Computed values

compound & symmetry & method & result \\
\hline
Ag1 Nb1 S3 & #2 & r2SCAN+rVV10 & Ag 4d orbital occupancy per atom 9.8; Ag 4d-band center vs. VBM (occupied states) -3.94 eV; Nb 4d orbital occupancy per atom 3.9; S 3p orbital occupancy per atom 4.5; S 3p-band center vs. VBM (occupied states) -3.28 eV \\
Ga1 Nb1 Ni2 & #194 & r2SCAN & Ga 4p orbital occupancy per atom 2.6; centre of gravity of the occupied Ga 4p states with respect to the Fermi energy -3.56 eV \\